Simulation summary

| Compound | Space group | System | Method | Remark | Result |
|---|---|---|---|---|---|
| 4H-silicon carbide | - | point defect Nb_C, Wyckoff 2a site with 4 Si neighbours, mean distance 1.89 Å, under the most favourable growth conditions, Δμ_Nb = -1.08 eV and Δμ_C = -0.33 eV relative to the elemental phases | r2SCAN with HSE06 band edges | not converged with the cell's size; the defect may not keep this charge in a larger cell; an unsure finite-size correction; not checked against measurements | formation energy with Fermi level at valence band top (charge +5) 6.48 eV; formation energy with Fermi level at valence band top (charge +4) 5.71 eV |
| ordered In0.75Al0.25As | P-43m, #215 | point defect Pt_Al, ordered alloy, at the chemical-potential limit that minimizes the defect formation energy, μ_Pt = -1.24 eV and μ_Al = -0.94 eV referenced to the elements | r2SCAN+rVV10 with HSE06 band edges | the defect may not keep this charge in a larger cell; not checked against measurements | formation energy with Fermi level at valence band top (charge +3) 2.63 eV |
| Mg3CdTe4 | P-43m | Li on Mg's site, an ordered alloy, in the growth that favours it most, with chemical potentials relative to the elements of -1.72 eV for Li and -1.96 eV for Mg | r2SCAN+rVV10 with HSE06 band edges + a polaron self-interaction correction | not checked against measurements | formation energy with Fermi level at valence band top (charge 0) 1.08 eV |
| cubic BAs | F-43m | interstitial Ar, with the pure elements as reservoirs | HSE | a lower state may be missing; not checked against measurements | formation energy with Fermi level at valence band top (charge +1) 10.62 eV |
| ordered GeSe0.75S0.25 | P-1, #2 | point defect I_Se, chemically ordered alloy, 2i position with 3 germanium neighbours averaging 2.57 Å away, growth most favourable to incorporation there, iodine and selenium chemical potentials of -1.06 and -0.48 eV with respect to their elemental values | r2SCAN+rVV10 with HSE06 band edges | not checked against measurements | formation energy with Fermi level at valence band top (charge +1) 0.83 eV; formation energy with Fermi level at valence band top (charge -1) 3.39 eV; formation energy with Fermi level in mid gap 1.56 eV |
| galena (PbS) | Fm-3m | Sn on S's site, in the growth that favours it most, with chemical potentials relative to the elements of 0 eV for Sn and -1.34 eV for S | r2SCAN+rVV10 with HSE06 band edges | a lower state may be missing; not checked against measurements | formation energy with Fermi level at valence band top (charge -1) 2.36 eV; formation energy with Fermi level at valence band top (charge -2) 2.73 eV; formation energy with Fermi level in mid gap 1.93 eV |
| ordered Mg0.25Zn0.75Se | P-43m, #215 | point defect Nb_Mg, ordered alloy, at the chemical-potential limit that minimizes the defect formation energy, μ_Nb = -0.35 eV and μ_Mg = -1.41 eV referenced to the elements | r2SCAN with HSE06 band edges | an unsure finite-size correction; not checked against measurements | formation energy with Fermi level at valence band top (charge +3) -0.91 eV |
| ordered Mg0.125Zn0.875Se | F-43m, #216 | point defect Co_Mg, ordered alloy, at the chemical-potential limit that minimizes the defect formation energy, μ_Co = -0.13 eV and μ_Mg = -2.42 eV referenced to the elements | r2SCAN with HSE06 band edges | the defect may not keep this charge in a larger cell; not checked against measurements | formation energy with Fermi level at valence band top (charge +3) 0.69 eV; formation energy with Fermi level at valence band top (charge +2) 0.56 eV |
| ordered In0.25Al0.75As | P-43m, #215 | point defect Cr_In, ordered alloy, at the chemical-potential limit that minimizes the defect formation energy, μ_Cr = -0.02 eV and μ_In = -0.01 eV referenced to the elements | r2SCAN with HSE06 band edges | not checked against measurements | formation energy with Fermi level at valence band top (charge +1) 0.92 eV; formation energy with Fermi level at valence band top (charge 0) 1.40 eV; formation energy with Fermi level at valence band top (charge -1) 2.61 eV; formation energy with Fermi level at valence band top (charge -2) 4.51 eV; formation energy with Fermi level in mid gap 1.40 eV |
| bixbyite lanthanum oxide | - | point defect Pt_i, atoms exchanged with reservoirs of the pure elements | HSE | a lower state may be missing; the guest may have taken a host atom's site; a hybrid suits this metal reservoir poorly; not checked against measurements | formation energy with Fermi level at valence band top (charge -2) 10.23 eV |
| ordered Ga0.875Al0.125As | F-43m, #216 | point defect Li_Ga, ordered alloy, site 24g, 4 × As at ⟨d⟩ = 2.46 Å, defect-favouring growth conditions, Δμ(Li) = -1.15 eV and Δμ(Ga) = -0.89 eV vs. the elements | r2SCAN with HSE06 band edges | not checked against measurements | formation energy with Fermi level at valence band top (charge -2) 2.50 eV; formation energy with Fermi level in mid gap 1.02 eV |
| ordered Ga0.75Al0.25P | P-43m, #215 | point defect Sc_Al, ordered alloy, at the chemical-potential limit that minimizes the defect formation energy, μ_Sc = -2.35 eV and μ_Al = -0.44 eV referenced to the elements | r2SCAN with HSE06 band edges | not checked against measurements | formation energy with Fermi level at valence band top (charge 0) 1.82 eV; formation energy with Fermi level at valence band top (charge -1) 4.19 eV; formation energy with Fermi level in mid gap 1.82 eV |